Simulation summary

DFT (r2SCAN) run on Co2Ni (space group C2/m) finished: density of states at the Fermi level = 0.84 per eV per atom
DFT (r2SCAN) run on Ti4Fe2O (space group Fd-3m) finished: density of states at the Fermi level = 0.39 per eV per atom
DFT (r2SCAN) run on Sc2NiGe2 (space group P4/mbm) finished: density of states at the Fermi level = 0.45 per eV per atom
DFT (r2SCAN) run on Mg4Pt3Zn (space group I4/mmm) finished: density of states at the Fermi level = 0.29 per eV per atom
DFT (r2SCAN) run on Hf2TiZn5 (space group I4/mmm) finished: density of states at the Fermi level = 0.35 per eV per atom
DFT (r2SCAN) run on Ti3Fe2Ag (space group P4/mmm) finished: density of states at the Fermi level = 0.59 per eV per atom
DFT (r2SCAN) run on TiNi12 (space group I4/mmm) finished: density of states at the Fermi level = 1.26 per eV per atom
DFT (r2SCAN) run on Ti8C4O3N (space group R-3m) finished: density of states at the Fermi level = 0.37 per eV per atom